[a fit to the RPA's screening (on r2SCAN's bands)] monoclinic Mg2HgSe3 (space group Cc, no. 9): range-separation parameter of the model dielectric function = 1.15 Å⁻¹
[r2SCAN meta-GGA] Hf2ZrGaN (space group Cmcm): bulk modulus K = 165 GPa
[r2SCAN meta-GGA] CuPtPS2 (space group Cmc21): calculated density = 7.08 g/cc, E_hull (compound itself excluded from the hull) = -45 meV per atom, cohesion energy = 4.32 eV/atom
[r2SCAN meta-GGA] Hg8Cd15ReSe16S8 (space group P1): bulk modulus K = 51 GPa